Formula; Space group; System; Theory; Remark; Result
CCHCHCCCHCHC on Ir(100); -; -; r²SCAN+rVV10//rev-vdW-DF2; the same calculation in rev-vdW-DF2 missed its lab check; ΔE_f [CH₄(g)/H₂(g) reference] 7.80 eV
Mo(110) (clean); -; band of the antisymmetric C-H stretch of CH3 bonded to Si (2 modes per cell) at the reacting site after the step SiMe3(NMe2) → SiMe3* + NMe2*, 1.1 nm² cell; rev-vdW-DF2; "not checked against measurements; the product may have lower forms"; per-cell infrared absorption intensity for light polarized normal to the surface 4.1 km/mol
amorphous In-Ga-Zn-O (In:Ga:Zn = 1:4:1); -; "O atom (bonded to 1 In and 2 Ga; 3.28 Å from the defect) at an O vacancy (charge +2; the missing O was bonded to 1 Ga and 2 Zn; nearest metals Ga at 2.2 Å, Zn at 2.4 Å, Zn at 2.6 Å, Ga at 3.2 Å and Ga at 3.5 Å)"; DFT (r2SCAN); "such values missed their lab check; a learned potential made the glass; includes a lasting rearrangement of the glass"; "¹⁷O quadrupole coupling constant (C_Q) 5.97 MHz; EFG asymmetry parameter η 0.10"
HfF₄ surface with (100) orientation; -; "ligand transfer F* + BCl3 → Cl* + BFCl2, which hands Cl to a top Hf atom (originally bonded to 6 F; already with 1 Cl in place of as many F), 1.52 nm² cell"; ωB97M-V//r²SCAN+rVV10; not checked against measurements; "energy of the most strongly bound state found relative to the separated reactants -1.07 eV; E(separated products) − E(most strongly bound state found) 0.92 eV"
amorphous Al₂O₃ layer on beta-Ga₂O₃(2̄01); -; "O atom (bonded to 1 H at 0.97 Å and 3 Ga at 1.92 to 2.21 Å; bonded to the added H; 5.8 Å into the β-Ga2O3 from the interface) at an O vacancy with added 2 H (charge +2; 2.4 Å into the β-Ga2O3 from the interface) in a stack"; hybrid DFT (HSE06); "one small model of the interface; the glass has partly ordered"; ground-state IAO charge of O -0.66 e
bare Cu(111); -; reacted SbH3 (split into H2Sb (on Cu) and H (on Cu)), coverage 1.14 per nm²; r²SCAN on r²SCAN+rVV10 geometries; other products may be lower; work function (WF) of the surface with the adsorbed species 4.48 eV
bulk CuCl; F-43m; etch reaction CuCl(s) + DME(g) → CuCl(DME)(g) (DME = 1,2-dimethoxyethane); r²SCAN+rVV10; -; overall reaction energy per removed atom 0.95 eV
the reaction Al(CH3CH(CH2)CH3)(dmap)* → Al(CH3CH(CH2)CH3)* + dmap* on Al-terminated Ni2Al3(10-11); -; dmap: 1-dimethylamino-2-propoxide; rev-vdW-DF2; "this method missed its lab check; DFT didn't follow the whole path"; intrinsic activation energy of the surface step, from the adsorbed reactant 0.86 eV
N_O near the a-HfO₂/a-In₃GaZn₂O₈ interface; -; 0.5 Å into the amorphous In3GaZn2O8 from interface 1; HISS; "one site in one model; the glass itself may hold the carrier; includes a wider rearrangement of the stack; the same calculation in HSE06 missed its lab check"; 0/-1 trap level above the valence band edge of amorphous In₃GaZn₂O₈ 2.61 eV
ZrN; No. 225; Gaᵢ; RPBE on r²SCAN geometries; "not checked against measurements; it pushes an atom of N off its site"; solution energy of Ga relative to bulk Ga 7.91 eV
gaseous CH2FCH=CH2; -; name: 3-fluoropropene; binary-encounter-Bethe (BEB) theory on G0W0 levels//ωB97X-D3(BJ); not checked against measurements; electron energy at the ionization cross section maximum 84 eV
solid Sm(diglyme)(hfac)3; -; molecular crystal, space group P21/c, 4 formula units per primitive cell, an ordered model of a disordered crystal; PBE0-D4//rev-vdW-DF2; the same calculation in rev-vdW-DF2 missed its lab check on differences between like compounds; "vibrationless sublimation energy Δ_subE at 0 K 128.1 kJ/mol; Δ_subH at 298 K (approximated by static Δ_subE − 2RT) 123.2 kJ/mol; D4 dispersion contribution to the static sublimation energy 139.2 kJ/mol"
aqueous cleavage of the Zn-O bond of Zn(OH)(H2O)2-OGa(OH)2(H2O) (a cluster model of an oxide of In, Ga, Zn or Sn, such as IGZO or ITO) by HF with H3O⁺; -; 3 further explicit waters, etchant at 1 mol/L, its parts already together, a path on which the metal first binds the new group; ωB97M-V/SMD//B3LYP-D4; "this method missed its lab check; the change with temperature is unreliable; the metal has fewer neighbors than in many solids, so may react far more easily than its film; the metal may hold too few waters; ωB97M-V's barriers on metals are below measured ones; forms with a further bridge, which can be much lower, were left out"; "free energy of activation ΔG_act (80 °C, max. rise from reactants or any prior minimum) 32.5 kJ/mol; log10 k (Eyring, per bond, k in s⁻¹, 80 °C, 1 M preassociated etchant) 8.1"
hydroxylated monoclinic HfO₂(1̄11) surface (2.3 terminal OH/nm², 2.3 bridging OH/nm²); -; "surface O atom (bonded to Hf, and to W of the adsorbate; 0.2 Å above the adsorbate-free surface's top heavy atom) beside reacted WCl6 (split into Cl5W (on Hf and O) and Cl (on Hf)), coverage 0.76 per nm²"; PBEsol ΔSCF on r²SCAN+rVV10 geometries; "its lab check passed, but had no case like this; other products may be lower; less sure, as electrons probably drifted into a level that the hole pulls down"; "BE(O 1s) relative to E_vac of the surface prior to adsorption (single-line experimental calibration) 536.62 eV; O 1s binding energy shift relative to the substrate peak 1.27 eV"
vacuum-separated HfO₂ (001) slab containing 6 cation planes and constructed from the antipolar orthorhombic structure (space group Pbca); -; indexed on a 10.0 × 5.2 × 5.0 Å cell, bare, doped with 2 Gd for Hf and 1 O vacancy per 52 Å² cell, dopants in the outermost cation layer; r²SCAN+rVV10; "this method missed its lab check; includes a rearrangement of a face with the dopants in the middle"; E_seg relative to the slab center (negative favors segregation) -0.755 eV per Gd
Pca2₁ HfO₂ with Al on 3.12% and P on 3.12% of the cation sites; -; stress-free, one quasi-random Hf30AlPO64 cell, lowest unconstrained path found for polarization reversal in 32 formula units; DFT-PBEsol; "not checked against measurements; a more distorted form of the stress-free polar phase is lower"; switching barrier E_b 25.1 meV per formula unit